AlGa3P3Sb (P3m1) by PBEsol (remark: doubtful) => lattice thermal conductivity κL along c at 300 K 9.573 W m-1 K-1
Al7P4Sb3 (R3m) by PBEsol (remark: doubtful) => lattice thermal conductivity κL along c at 300 K 9.430 W m-1 K-1
CsMgAs (P4/nmm) by r²SCAN (remark: doubtful: two programs disagree under PBEsol) => lattice thermal conductivity κL along c at 300 K 0.770 W m-1 K-1
CdHgSe2 (P3m1), 2 + 2 superlattice by PBEsol (remark: doubtful: two programs disagree under PBEsol) => lattice thermal conductivity κL along c at 300 K 1.138 W m-1 K-1
NbNO (I41md) by r²SCAN (remark: doubtful: two programs disagree under PBEsol) => lattice thermal conductivity κL along c at 300 K 4.873 W m-1 K-1
Zn2SSe (P-4m2) by r²SCAN (remark: doubtful: two programs disagree under PBEsol) => lattice thermal conductivity κL along c at 300 K 15.89 W m-1 K-1
ScGaAlN3 (P-3m1) by PBEsol (remark: doubtful) => lattice thermal conductivity κL along c at 300 K 5.409 W m-1 K-1
Al5P3Sb2 (R3m) by PBEsol (remark: doubtful: two programs disagree under PBEsol) => lattice thermal conductivity κL along c at 300 K 12.35 W m-1 K-1
KNa2CuO2 (I4/mmm) by PBEsol (remark: doubtful) => lattice thermal conductivity κL along c at 300 K 1.818 W m-1 K-1
Mg2CdO3 (P-3m1), +0.8% biaxial strain in the (10-10) plane by r²SCAN (remark: doubtful) => lattice thermal conductivity κL along c at 300 K 7.344 W m-1 K-1
In3Ga2As2Bi3 (R3m) by r²SCAN (remark: doubtful; metallic, and in good metals electrons carry most of the heat; the lattice part leaves out scattering by electrons, so may be too high) => lattice thermal conductivity κL along c at 300 K 3.153 W m-1 K-1
Li2ZnSnTe4 (I-42m) by r²SCAN (remark: doubtful: two programs disagree under PBEsol) => lattice thermal conductivity κL along c at 300 K 4.144 W m-1 K-1